According to DFT (r2SCAN), a germanium vacancy (V_Ge) near the interface of SiO2 with (001)-oriented Si0.5Ge0.5 biaxially strained to match silicon (9.1 Å into the Si0.5Ge0.5 from interface 2, at a site bonded to 2 Ge + 2 Si) (remark: one site in one model; a nearby site is lower; a lower state of another sort isn't counted; not converged with the cell's size; the same calculation in HSE06 missed its lab check) has an E(-1/-2) − E_V, with E_V of Si0.5Ge0.5 of 0.34 eV.